Compound & Space group & System & Functional & Remark & Result \\
\hline
Mo$_3$VTe$_8$ & P$\bar{6}$m2 & Vac$_{\mathrm{Mo}}^{0}$ defect (site 1 of 2), 36-atom host supercell & SOGGA & doubtful & net spin magnetic moment per cell 3.001 μ_B \\
Fe$_2$Co$_8$Ni$_5$Pd & Cm & - & PET-OMat-S (machine-learned potential) & - & transverse sound velocity v$_t$ of the polycrystalline aggregate 3.120 km/s; Debye temperature from elastic constants 461.4 K \\
(0 0 1) Pb$_2$SnS$_3$ surface & Immm & 6.2 Å slab & HSE12s & - & calculated electronic band gap 0.0 eV \\
Nb$_6$Ni$_7$ μ phase & - & - & hybrid DFT (HSE06) & - & calculated electronic band gap 0.0 eV \\
YHf$_3$N$_4$ & P6$_3$/mmc & V$_{\mathrm{Hf}}^{0}$ defect (site 2 of 2), 48-atom host supercell & hybrid DFT (HSE06) & - & DOS within ~0.4 eV of E$_F$ 0.206 states/eV per atom \\
Ta$_5$AlSi$_2$ & I4/mcm & - & hybrid DFT (HSE06) & - & E$_f$ -0.7 eV/atom \\
LuWN$_3$ & C2/c & - & rSCAN & doubtful: it includes the strain energy of another functional's geometry & E$_f$ -1.2 eV/atom \\
K$_5$AuI$_4$ & I4/mmm & - & DFT (r2SCAN) & - & harmonic average of the effective mass of holes over crystal directions 7.889 m0 \\
Al$_6$P$_3$AsSb$_2$ & P3m1 & Hg$_{\mathrm{Al}}$ defect (site 4 of 6), 1 in every 18 substituted & WC & doubtful: the moment doesn't fit the electron count, so bands are partly filled on this k-mesh & net spin magnetic moment per cell 0.556 μ_B; maximum local spin moment 0.115 μ_B \\
(0 0 1) Na$_5$InS$_4$ surface & P2$_1$/m & 15.6 Å slab & hybrid DFT (HSE06) & - & VBM depth below vacuum 4.9 eV \\
SnHfS$_3$ & Pnma & - & DFT (r2SCAN) & - & harmonic average of the effective mass of holes over crystal directions 0.657 m0 \\
Mg3HfAu4 & P4/mmm & (110) surface, 11.4 Å film & DFT (PBEsol) & - & work function 4.1 eV \\
Sr3Cu4Al2 & C2/m & (110) surface, 8.0 Å film & HISS & - & work function 2.8 eV \\
LaMo$_2$Si$_2$C & P4/mmm & - & DFT (r2SCAN) & - & V/N 16 Å³ per atom \\
Hf2TiSiC4 & P3m1 & (11-20) surface, 6.8 Å film & HISS & doubtful: it includes the strain energy of another functional's geometry & surface energy 1.7 J/m2 \\
(11$\bar{2}$0) Nb$_2$CSb surface & R$\bar{3}$m & 9.8 Å slab & r2SCAN+SOC & - & DOS within ~0.2 eV of E$_F$ 0.620 states/eV per atom \\